Computed values

GaTiSbO6 (Fdd2) by r²SCAN+rVV10 => volume 11.8 Å³/atom